DFT results

r2SCAN predicts that an In atom (bonded to 5 O; 3.14 Å from the defect) at an O vacancy holding one H (charge -1; as H on metal; the missing O was bonded to 1 In, 1 Ga and 1 Zn; nearest metals In at 1.7 Å, Zn at 1.8 Å, Ga at 2.3 Å, In at 3.7 Å and In at 4.2 Å) in amorphous InGaZnO4 with a low mass density of 4.75 g cm⁻³ (remark: not checked against measurements; a learned potential made the glass; metals trap two of the electrons, and in HSE06 such forms are almost never as stable as charge +1; without the cell's charged background, about 0.2 eV higher per unit of positive charge; with the core hole its sign may differ) has an initial-state indium 1s core-electron binding energy minus its mean value in the film without defects of -0.47 eV and an initial-state In 1s core-level binding energy shift relative to the same atom in the defect-free structure of 0.36 eV.
rev-vdW-DF2 gives cyclo[CH(O)CH2CH2CHCHCH](ads) + O(ads) → cyclo[CCHCH(O)CH2CH2CH](ads) + OH(ads) on Ru(0001) (remark: not checked against measurements) a reaction energy with each species adsorbed separately of 0.78 eV.
ωB97X-D3(BJ) gives the gas-phase reaction Al(CH3CH(CH3)O)(CH3)2 + Si(NH2)(OSiH3)3 → Al(CH3)2(NH2) + Si(OSiH3)3(OCH(CH3)2) (second reactant: a molecular model of an amino group on oxide; surface modeled: silicon oxynitride) a TS entropy at 298 K and 1 bar relative to separated reactants (singlet pathway, step 1 of 2) of -273.4 J/(mol K) and a zero-point energy contribution to the transition-state enthalpy relative to the separated reactants (singlet pathway, step 1 of 2) of 14.3 kJ/mol.
optB88-vdW//r²SCAN+rVV10 gives the reaction AlMe3 → AlMe2* + Me* (AlMe3 = trimethylaluminium) at a full inhibitor layer of butanethiol (bound by BuSH → C4H9* + S* + ½ H2; 2.7 per nm²), less one molecule per cell, on pristine W(110) (1.48 nm² cell) (remark: not checked against measurements) a reaction energy from the separated reactants to the adsorbed products of -1.80 eV.